Computed values

With HISS, we obtain for orthorhombic Bi2Sc4AsTe (space group Cmmm) (remark: without LO-TO splitting) a highest optical phonon frequency at Γ of 267 cm-1.